Simulation summary

The band of the C-H stretch of CH3 bonded to N (the lower in wavenumber of 2 such; 2 modes per cell) at the reacting site before the step SiMe3* → SiMe2* + Me* (earlier: SiMe3(NMe2) dissociates at its bond to NMe2) on clean Ru(0001) surface (slab model with a cell area of 1.0 nm²) was studied in r2SCAN+rVV10 (remark: such values missed their lab check in r2SCAN+rVV10), where its harmonic vibrational frequency (intensity-weighted average) equals 2815 cm^-1, its anharmonic vibrational frequency in the Morse approximation equals 2669 cm^-1 and its ω_harm (D in place of H) equals 2043 cm^-1. The band of the symmetric Ge-H stretch of GeH2 bonded to two Ge (one mode per cell) at the reacting site after the step Ge2H6(g) → Ge2H5* + H* (at neighbouring atoms of two dimers in one row (bare Si and bare Ge)) on clean Si(001)-2×1 (2.4 nm² cell) was studied in GGA-PBEsol (remark: the product may have lower forms), where its harmonic vibrational frequency equals 2061 cm^-1. Within rev-vdW-DF2, the band of the O-H stretch of weakly hydrogen-bonded OH bonded to Si (the higher in wavenumber of 2 such; 2 modes per cell) at the reacting site after the step O-MoOCl3* + H → O-MoOCl2* + HCl (earlier: MoOCl4 binds at O-H and loses Cl as HCl) on (101) surface of α-cristobalite SiO₂ with 4.9 Q³ silanols/nm² (slab model with a cell area of 1.6 nm²) (remark: such values missed their lab check in r2SCAN+rVV10; the product may have lower forms) is found to have a harmonic vibrational frequency (intensity-weighted average) of 3610 cm^-1. The band of the Al-O stretch of OH bonded to two Al and Hf (the higher in wavenumber of 2 such; one mode per cell) at the reacting site after the step O-H* + O-HfCl3* → (O)2HfCl2* + HCl (earlier: HfCl4 binds at O-H and loses Cl as HCl) on hydroxylated α-Al₂O₃(0001) (15.3 bridging OH/nm²) (slab model with a cell area of 1.4 nm²) was studied in r2SCAN+rVV10 (remark: such values missed their lab check in r2SCAN+rVV10; the product may have lower forms; less sure, as it couples to atoms that were held), where its harmonic vibrational frequency equals 693 cm^-1. Within rev-vdW-DF2, the band of the symmetric N-C stretch of CH3 bonded to N (mixed with the rock of CH3 bonded to N; 3 modes per cell) at the reacting site after the step O-H* + Hf(NMe2)4 → O-Hf(NMe2)3* + HNMe2 on AlN(101̄0) fully covered with Al–OH and N–H groups (one adsorbate per top-layer Al or N) (slab model with a cell area of 0.9 nm²) (remark: the product may have lower forms) is found to have a harmonic vibrational frequency (intensity-weighted average) of 944 cm^-1. The band of the antisymmetric C-H stretch of CH2 bonded to C and Zn (mixed with the antisymmetric C-H stretch of CH3 bonded to C; one mode per cell) at the reacting site before the step ZnEt* → Zn* + Et* (earlier: ZnEt2 dissociates at its bond to Et) on clean Ir(111) surface (slab model with a cell area of 1.0 nm²) was studied in rev-vdW-DF2 (remark: such values missed their lab check in r2SCAN+rVV10), where its harmonic vibrational frequency equals 2999 cm^-1. Si on As's site next to interstitial Li in zinc-blende GaAs [F-43m] (charge 0, C3v symmetry, local vibrational mode: the 2nd highest of 4, shared by the defect's Si and Li, 2-fold degenerate) was studied in PBEsol at r2SCAN's lattice, where its ω_harm (64-site cell, 1 k-point) equals 366 cm^-1. The band of the bend of OH bonded to Hf and In (the higher in wavenumber of 2 such; one mode per cell) at the reacting site after the step O-HfCl3* + H2O → O-HfCl2(OH)* + HCl (earlier: HfCl4 binds at O-H and loses Cl as HCl) on amorphous InGaZnO4 with 6.9 OH per nm² (1.2 nm² cell) was studied in r2SCAN+rVV10 (remark: such values missed their lab check in r2SCAN+rVV10; one small patch, and a learned potential made the glass; other bonds also changed, which the equation doesn't show; the product may have lower forms), where its harmonic vibrational frequency equals 885 cm^-1 and its ω_harm (D in place of H) equals 671 cm^-1. The band of the rock of CH3 bonded to C (4 modes per cell) at the reacting site after the step Ru(dmbd)(CO)3 → Ru(dmbd)(CO)2* + CO* (dmbd = 2,3-dimethylbutadiene) on clean Mo(110) surface (slab model with a cell area of 1.1 nm²) was studied in rev-vdW-DF2 (remark: such values missed their lab check in r2SCAN+rVV10; the product may have lower forms), where its harmonic vibrational frequency (intensity-weighted average) equals 999 cm^-1. Within rev-vdW-DF2, the band of the antisymmetric deformation of CH3 bonded to two Si (mixed with the antisymmetric deformation of CH3 bonded to N; the higher in wavenumber of 2 such; one mode per cell) at the reacting site after the step SiMe3(NMe2) → SiMe3* + NMe2* on bare β-Si3N4(0001) (1.5 nm² cell) (remark: such values missed their lab check in r2SCAN+rVV10; the product may have lower forms) is found to have a harmonic vibrational frequency of 1419 cm^-1. Within rev-vdW-DF2, the band of the Hf-Cl stretch of Cl bonded to Hf (one mode per cell) at the reacting site after the step HfCl3* → HfCl2* + Cl* (earlier: HfCl4 dissociates at its bond to Cl) on bare m-HfO₂(1̄11) (slab model with a cell area of 1.3 nm²) (remark: such values missed their lab check in r2SCAN+rVV10; the product may have lower forms; less sure, as it couples to atoms that were held) is found to have a harmonic vibrational frequency of 379 cm^-1. Within r²SCAN, a N_{P}-Hᵢ pair in zinc-blende InP [F4̄3m] (charge +1, C3v symmetry, local vibrational mode: the highest of 4, mainly a stretch of N-H) is found to have a harmonic frequency of 3332 cm^-1, an ω_harm (64-site cell, 1 k-point) of 3338 cm^-1, a harmonic frequency with the defect's H replaced by D of 2432 cm^-1 and a ν̃_harm (¹⁴N → ¹⁵N at the defect's N) of 3325 cm^-1. Within r²SCAN, a B_{Ga}-Nᵢ pair in wurtzite GaN (charge +2, Cs symmetry, local vibrational mode: the 2nd highest of 11) is found to have a harmonic frequency of 1120 cm^-1 and an ω_harm (defect B: ¹¹B → ¹⁰B) of 1157 cm^-1. Interstitial F next to interstitial O in diamond-cubic Ge [Fd-3m] (at the measured lattice, charge -1, Cs symmetry, local vibrational mode: the highest of 2, an asymmetric Ge-O-Ge stretch) was studied in r²SCAN (remark: the cell may be too small), where its harmonic frequency equals 818 cm^-1, its ω_harm (64-site cell, 1 k-point) equals 821 cm^-1 and its harmonic wavenumber after ¹⁶O → ¹⁸O isotopic substitution of the defect's oxygen equals 776 cm^-1. The band of the Al-N stretch of N bonded to Al and two C (mixed with the symmetric N-C stretch of CH3 bonded to N; one mode per cell) at the reacting site after the step SiMe3(NMe2) → SiMe3* + NMe2* on bare Al(111) (1.1 nm² cell) was studied in r2SCAN+rVV10 (remark: such values missed their lab check in r2SCAN+rVV10; the product may have lower forms), where its harmonic vibrational frequency equals 580 cm^-1 and its ω_harm (D in place of H) equals 533 cm^-1. Within r²SCAN, a Mg_{Si}-Oᵢ pair in 4H-SiC [P6₃mc] (4H polytype, charge -1, Cs symmetry, local vibrational mode: the highest of 2, mainly a stretch of C-O) is found to have a harmonic frequency of 1286 cm^-1, a harmonic wavenumber after ¹⁶O → ¹⁸O isotopic substitution of the defect's oxygen of 1253 cm^-1 and a harmonic frequency with ¹³C replacing one ¹²C atom 1.36 Å from the defect's O of 1262 cm^-1. Within r2SCAN+rVV10, the band of the bend of OH bonded to two Zr (the 2nd highest in wavenumber of 3 such; 4 modes per cell) at the reacting site before the step O-H* + HfCl4 → O-HfCl3* + HCl on hydroxylated (001) surface of monoclinic ZrO₂ with 7.5 bridging OH groups per nm² (slab model with a cell area of 1.1 nm²) (remark: such values missed their lab check in r2SCAN+rVV10) is found to have a harmonic vibrational frequency (intensity-weighted average) of 692 cm^-1 and an ω_harm (D in place of H) of 523 cm^-1.